{"compound": "intermetallic MnFeGa2", "space_group": "P4/mmm", "system": "neutral Fe_{Mn} center, 32-atom host supercell, chemical potentials taken from the elemental phases", "method": "DFT (r2SCAN)", "defect formation energy [eV]": 0.43}
{"compound": "Li4Ge2S5O", "space_group": "Cm", "method": "PBEsol0", "theoretical electronic band gap [eV]": 2.24}
{"compound": "intermetallic Pt4Zn3Ga (100)", "space_group": "I4/mmm", "system": "film thickness 8.0 Å", "method": "DFT (PBEsol)", "vacuum work function [eV]": 4.83}
{"compound": "intermetallic PdAgSn4 (101)", "space_group": "P4/mmm", "system": "film thickness 11.4 Å", "method": "rev-vdW-DF2", "remark": "doubtful", "density of states N(E) averaged over approximately EF ± 0.2 eV [states/eV per atom]": 0.460}
{"compound": "Y4GeBiSe2", "space_group": "P2/m", "system": "neutral Se interstitial, 32-atom cell", "method": "DFT (PBEsol)", "density of states N(E) averaged over approximately EF ± 0.4 eV [states/eV per atom]": 0.275}
{"compound": "Sr3AsSb", "space_group": "Pmmn", "method": "HSEsol", "theoretical lowest direct bandgap [eV]": 1.405}
{"compound": "HfGeO4 (100)", "space_group": "I41/amd", "system": "film thickness 10.0 Å", "method": "hybrid DFT (HSE06)", "theoretical electronic band gap [eV]": 5.13}
{"compound": "Co2PtPdSi2", "space_group": "P-4m2", "method": "DFT (r2SCAN)", "lattice constant a [angstrom]": 3.863, "lattice parameter c [angstrom]": 5.467, "theoretical density [g/cm³]": 9.682, "mean distance to the closest neighbouring atom [angstrom]": 2.365, "mean interatomic distance between platinum and its 4 nearest neighbouring atoms [angstrom]": 2.363}
{"compound": "intermetallic PdNiAu6 (100)", "space_group": "I4/mmm", "system": "film thickness 6.0 Å", "method": "DFT (r2SCAN)", "magnetic moment per atom [μB/atom]": 0.12}
{"compound": "Sc3GeTe2", "space_group": "C2/c", "method": "DFT (PBEsol)", "E_form [eV per atom]": -1.14}
{"compound": "In4P2AsSb", "space_group": "Amm2", "method": "DFT (PBEsol)", "E_form [eV per atom]": -0.14}
{"compound": "ZnAs2 (zinc arsenide)", "space_group": "P43212", "system": "(100) facet, film thickness 8.0 Å", "method": "r2SCAN+D3(BJ)-ATM", "theoretical electronic band gap [eV]": 0.23, "observed": "bulk ZnAs2 (P21/c): band gap 0.92 eV"}
{"compound": "La2PdNiSb2 (lanthanum palladium nickel antimonide)", "space_group": "P-6m2", "method": "PBEsol+DMFT", "largest long-lived d-shell local moment in the paramagnetic state [Bohr magnetons]": 0.051, "largest unscreened (instantaneous) d-shell local moment [Bohr magnetons]": 0.965, "quasiparticle mass renormalization": 1.063}
{"compound": "TiNbC (titanium niobium carbide)", "space_group": "R-3m", "system": "neutral v_{Nb} center, 24-atom supercell", "method": "DFT (r2SCAN)", "density of states N(E) averaged over approximately EF ± 0.4 eV [states/eV per atom]": 0.608}
{"compound": "TiPo (11-20)", "space_group": "P63/mmc", "system": "film thickness 3.7 Å", "method": "TM", "vacuum work function [eV]": 3.75}
{"compound": "intermetallic Ag2Cu", "space_group": "P3m1", "system": "Au_{Ag} center (site 6 of 6), sublattice concentration 1/24", "method": "HISS", "density of states N(E) averaged over approximately EF ± 0.4 eV [states/eV per atom]": 0.215}